At the r2SCANh level, DyScS₃ in Pnma (remark: 4f moments left out) shows a net moment of 0.00 μB/atom.
At the hybrid DFT (HSE06) level, ZnBeMn2Ga4Mo3O16 in P3m1 (remark: the magnetic order is undecided) shows a net moment of 0.00 μB/atom.
At the hybrid DFT (HSE06) level, In₂Ga₂TeSe₃Cl₄ in P1 shows a net moment of 0.00 μB/atom.
According to DFT (r2SCAN), PON in I4̄3m has a net moment of 0.00 μB/atom.
At the DFT (r2SCAN) level, Zr2NbAl in Cmcm shows a net moment of 0.00 μB/atom.
At the HSEsol level, GaAlSb₂ in P4̄m2 shows a net moment of 0.00 μB/atom.
At the r2SCAN+D4 level, AsP in P6₃mc shows a net moment of 0.00 μB/atom.
According to DFT (r2SCAN), SrHoNiH₅ in P2₁/c (remark: 4f moments left out) has a net moment of 0.00 μB/atom.